Calculated properties

According to RPBE//rev-vdW-DF2, SiH3CH3 adsorbed on Si-terminated NbSi2(10-12) precovered with 7.8 CH3 per nm² (1.53 nm² cell) (remark: the same calculation in rev-vdW-DF2 missed its lab check on clean surfaces; the surface itself rearranges; may include a further rebuilding of the surface; it binds differently on the clean surface) has an E_ads − E_ads(clean surface), positive if weaker of 0.21 eV.